First-principles data

Co diffusion along the (21-31) twin boundary in hcp Ru by RPBE (remark: the same calculation in r2SCAN missed its lab check) -> migration energy of the Co–vacancy pair on Ru sites along [-12-1-3] 1.36 eV, migration barrier of the pair of substitutional Co and a vacancy on Ru sites (in the plane, perpendicular to [-12-1-3]) 1.92 eV, E_m of the Co interstitial/interstitialcy along [-12-1-3] 1.33 eV, migration barrier of the Co interstitial or interstitialcy (in the plane, perpendicular to [-12-1-3]) 1.86 eV